## triclinic Br6 Cs2 Ti1 Tl1 [P-1, No. 2]
r2SCAN+U+rVV10 results
E_form: -1.61 eV atom⁻¹

## orthorhombic Ni1 Pt3 [Pmm2, No. 25]
r2SCAN meta-GGA results
E_form: -0.01 eV atom⁻¹

## orthorhombic Au2 Te2 Y5 [Cmce, No. 64]
r2SCAN+rVV10 results
E_form: -1.16 eV atom⁻¹

## orthorhombic Bi2 Fr2 In1 K1 [Ibam, No. 72]
r2SCAN+rVV10 results
E_form: -0.52 eV atom⁻¹

## monoclinic C3 Ga1 Ti6 [P21/m, No. 11]
r2SCAN meta-GGA results
E_form: -0.72 eV atom⁻¹

## cubic Cr1 F6 Na1 Tl2 [Fm-3m, No. 225]
r2SCAN+U results
E_form: -2.68 eV atom⁻¹

## hexagonal P1 Te2 Zr6 [P-62m, No. 189]
r2SCAN meta-GGA results
E_form: -0.84 eV atom⁻¹

## monoclinic Ce2 Li3 Se6 Y1 [C2/m, No. 12]
r2SCAN meta-GGA results
E_form: -1.94 eV atom⁻¹

## AgZn8Ga5 [I-4]
r2SCAN meta-GGA results
E_form: 0.08 eV atom⁻¹

## triclinic C26H34N2O4S4 [P-1, No. 2]
r2SCAN+rVV10 results
E_form: -0.16 eV atom⁻¹

## LiPb2US5 [Cmc21]
r2SCAN+rVV10 results
E_form: -1.15 eV atom⁻¹

## triclinic C18H26CuN4O8S2 [P-1, No. 2]
r2SCAN+rVV10 results
E_form: -0.35 eV atom⁻¹

## orthorhombic Bi1 Cl4 Nd3 O4 [Pmm2, No. 25]
r2SCAN meta-GGA results
E_form: -2.91 eV atom⁻¹

## orthorhombic As1 Ba2 Cl1 S3 [Pnma, No. 62]
r2SCAN+rVV10 results
E_form: -1.86 eV atom⁻¹

## monoclinic Cu1 Eu2 H4 O12 S2 [P21/c, No. 14]
r2SCAN meta-GGA results
E_form: -1.80 eV atom⁻¹

## monoclinic Ag3 La2 Pt2 [C2/m, No. 12]
r2SCAN meta-GGA results
E_form: -0.67 eV atom⁻¹

## SrIrZn2 [Cmcm]
r2SCAN meta-GGA results
E_form: -0.35 eV atom⁻¹

## Rh6Zn2B [Fm-3m]
r2SCAN meta-GGA results
E_form: -0.25 eV atom⁻¹

## monoclinic Ce1 Pd2 Sn2 [P21/m, No. 11]
r2SCAN meta-GGA results
E_form: -0.80 eV atom⁻¹

## tetragonal La3 Mg4 Y1 [P4/mmm, No. 123]
r2SCAN meta-GGA results
E_form: -0.12 eV atom⁻¹

## monoclinic F2 H5 In1 N2 [P21/c, No. 14]
r2SCAN+rVV10 results
E_form: -1.11 eV atom⁻¹

## NiIr2 [C2/m]
r2SCAN meta-GGA results
E_form: 0.06 eV atom⁻¹

## CsLiP2O6 [Fdd2]
r2SCAN meta-GGA results
E_form: -2.47 eV atom⁻¹

## tetragonal Co4 Ti3 Zr1 [P4/mmm, No. 123]
r2SCAN meta-GGA results
E_form: -0.35 eV atom⁻¹